Q: What does r2SCAN give for Au1 Ba2 Pt1 (Amm2)?
A: The real relative permittivity (n² − k²) at 633 nm is 5.7 and the imaginary part of the relative permittivity at 633 nm is 15.

Task: estimate the r2SCAN result for Pt2 Rh1 Ru1 (P4mm).
Answer: ρλ figure of merit along the worst transport axis 10.2 ×10⁻¹⁶ Ω m²

Q: What does HSE06 give for Er1 Li2 Nd1 Se4 (P2/m) (remark: 4f levels left out)?
A: The calculated E_g^dir is 2.22 eV.

Task: estimate the r2SCAN result for Ba3Mg2In2 (Pbcm).
Answer: magnetisation μ_0M 0.00 T and spin polarization ratio at the Fermi level 90 %

Q: What does r2SCAN give for Na3Sc2V3O12 garnet?
A: The E_form is -2.89 eV atom⁻¹.

Q: What does r2SCAN give for barium hydride nitride (Ba2NH) (R-3m)?
A: The C11 is 71.6 GPa, the C12 is 24.6 GPa, the C13 is 18.7 GPa, the C33 is 54.6 GPa, the C44 is 19.0 GPa and the C14 is 5.2 GPa.

Q: What does r2SCAN give for BaSO3 (P21/m)?
A: The volume is 16.4 A^3/atom.

Q: What does r2SCAN give for Ag3 Hf2 Rh1 (P4mm)?
A: The C11 is 168 GPa, the C12 is 158 GPa, the C13 is 110 GPa, the C33 is 211 GPa, the C44 is 65.7 GPa and the C66 is 108 GPa.